Simulation summary

PET-OMAD-S (machine-learned potential) predicts that YCu3P (I4mm) has a cell volume per atom of 14.8 Å3/atom. PET-MAD-S 1.6+D3(BJ) (machine-learned potential) gives AlPSiS (P3m1) a C44 of 9.08 GPa and a νH of 0.244.